Computed values

Compound, System, Method, Remark, Theoretical E_g (at the transition state) [eV]
polar orthorhombic (Pca21) HfO2 with Ba on 3.12% of the cation sites and compensating vacancies on 1.56% of the O sites, "stress-free, one quasi-random Hf31BaO63 cell, uniform polarization reversal with the polar and spacer layers swapping roles", HSE06 on r²SCAN+rVV10 geometries, another path to the same state is lower, 5.7